[r²SCAN+rVV10] Sc5SnBi4 [I4/m]: interband ε2 at 3 eV = 15, interband ε2 at 5 eV = 8.1
[DFT-r2SCAN] Sc3ZrPt4 [I4/mmm]: mean Bader effective charge QB of Sc = 1.68 e, mean Bader effective charge QB of Zr = 1.80 e, mean Bader effective charge QB of Pt = -1.71 e
[DFT-r2SCAN] Ti4NbN2 [R-3m]: reflectivity (450 nm) = 50 %, reflectivity (550 nm) = 52 %, reflectivity (633 nm) = 53 %, reflectivity (650 nm) = 54 %
[DFT-r2SCAN] YCu [Pm-3m]: 4d-projected electron count per Y site in the occupied bands = 2.3, mean energy of the filled yttrium 4d states measured from the Fermi level = -1.98 eV, 3d-projected electron count per Cu site in the occupied bands = 9.7, mean energy of the filled copper 3d states measured from the Fermi level = -3.14 eV
[DFT-r2SCAN] MnPt5Cu2 [I4/mmm]: interband ε2 at 3 eV = 15, interband ε2 at 5 eV = 5.1
[DFT-r2SCAN] La2Ag2In3 [C2/m]: shortest Ag–In bond length = 2.87 Å, nearest-neighbour spacing d(In–In) = 2.89 Å, shortest La–Ag bond length = 3.30 Å
[DFT-r2SCAN] BaAg2CuV2O8 [P-1]: elastic modulus c24 = 17.1 GPa, elastic modulus c25 = 5.8 GPa, elastic modulus c26 = -4.0 GPa, elastic modulus c34 = 4.4 GPa, elastic modulus c35 = -0.5 GPa, elastic modulus c36 = 5.9 GPa
[DFT-r2SCAN] rhombohedral PbNb2O6 [R3m]: shortest Nb–O bond length = 1.83 Å, shortest Pb–O bond length = 2.29 Å
[DFT-r2SCAN] YCoZn [Pnma]: Y 4d PDOS at EF (states/eV/Y atom) = 0.74, Co 3d PDOS at EF (states/eV/Co atom) = 0.67, Zn 3d PDOS at EF (states/eV/Zn atom) = 0.012
[DFT-r2SCAN] Sc6Zn5Ga [Cmmm]: (ρλ)_max (worst transport axis) = 15.3 ×10⁻¹⁶ Ω m²
[DFT-r2SCAN] Y2VRu3 [Cmmm]: (ρλ)_max (worst transport axis) = 20.3 ×10⁻¹⁶ Ω m²
[DFT-r2SCAN] Tl2Zr(AsO4)2 [P-3]: 6s-projected electron count per Tl site in the occupied bands = 1.9, occupied Tl 6s band center relative to the valence band maximum = -2.41 eV, 6p-projected electron count per Tl site in the occupied bands = 0.5, occupied Tl 6p band center relative to the valence band maximum = -2.29 eV, 4d-projected electron count per Zr site in the occupied bands = 1.7, occupied Zr 4d band center relative to the valence band maximum = -3.52 eV
[r²SCAN+SOC] Cs6ZnBr8 [R-3]: SOC-induced valence-band spin splitting = 0.00 meV, α (VB spin splitting) = 0.00 eV Å, CB spin splitting = 0.00 meV, spin-splitting coefficient α for conduction electrons = 0.00 eV Å
[r²SCAN+SOC] YSeF [P-6m2]: valence-band ΔSO = 0.40 eV, SOC-induced valence-band spin splitting = 0.00 meV, CB spin splitting = 0.00 meV
[r²SCAN+rVV10] BaCd2SbP [P3m1]: interband ε2 at 3 eV = 14, interband ε2 at 5 eV = 11
[r²SCAN+rVV10] C17H20N2O [P1]: avg. Bader vol. (C) = 10.0 Å^3, avg. Bader vol. (H) = 6.5 Å^3, avg. Bader vol. (O) = 16.5 Å^3, avg. Bader vol. (N) = 12.2 Å^3
[DFT-r2SCAN] Sc2RhAg [P4/mmm]: reflectance dip wavelength = 420 nm, dip reflectivity R_dip = 31 %
[r²SCAN+U] KMnGa2(PO4)3·2H2O [C2/c]: effective DOS Nv (T = 300 K) = 9e+20 per cm³, valence-band separation Ev1 − Ev2 within the VBM spin channel = 0.00 eV, depth of the opposite-spin valence-band top below the VBM = 1.44 eV
[DFT-r2SCAN] Fe3NiPt12 [P4/mmm]: magnetic moment = 1.0 μB/atom
[DFT-r2SCAN] Ba2Te3O10 [C2/m]: energy separation between the two highest valence bands = 1.18 eV
[r²SCAN+U+rVV10] CuZn(OH)3Cl [P21/m]: absolute value of the nuclear quadrupole coupling constant of zinc = 15.5 MHz, frequency of the uppermost Zn NQR line = 4.49 MHz, chlorine electric field gradient (Vzz) = 4.16 ×10²¹ V/m², EFG asymmetry parameter η at the Cl site = 0.54, absolute value of the nuclear quadrupole coupling constant of chlorine = 8.22 MHz, frequency of the uppermost Cl NQR line = 4.31 MHz
[DFT-r2SCAN] Y5In3Al [P63/mcm]: incompressibility = 59 GPa
[DFT-r2SCAN] Sc6Ru5Sb [Immm]: 5p-projected electron count per Sb site in the occupied bands = 3.7, mean energy of the filled antimony 5p states measured from the Fermi level = -3.96 eV
[r²SCAN+U] ZnNiPdF6 [P-31c]: mean Bader effective charge QB of Zn = 1.52 e, mean Bader effective charge QB of Ni = 1.49 e, mean Bader effective charge QB of Pd = 1.37 e, mean Bader effective charge QB of F = -0.73 e
[r²SCAN+rVV10] CsCeTe4 [P4/nbm]: volume = 39 Å³ per atom
[DFT-r2SCAN] Eu2SiO4 [Pnma]: electron effective mass = 0.46 m_0
[DFT-r2SCAN] Ti3VN4 [Pm-3m]: interband ε2 at 0.5 eV = 65, interband ε2 at 0.75 eV = 44, interband ε2 at 1 eV = 72, interband ε2 at 1.25 eV = 30, interband ε2 at 1.5 eV = 19, interband ε2 at 2 eV = 12
[r²SCAN+rVV10] Cs2PbCu2Br6 [C2/m]: volume = 34 Å³ per atom
[DFT-r2SCAN] ScHf4Ti [C2]: g(EF) = 0.64 per eV per atom
[DFT-r2SCAN] Ba6IrIn2 [P21/c]: g(EF) = 0.40 per eV per atom
[DFT-r2SCAN] NiIrPt [P4mm]: (ρλ)_max (worst transport axis) = 34.1 ×10⁻¹⁶ Ω m²
[DFT-r2SCAN] Ca2Ir3CuGe4 [P-4m2]: shortest Ir–Ge bond length = 2.45 Å, shortest Cu–Ge bond length = 2.48 Å, shortest Ca–Ir bond length = 3.21 Å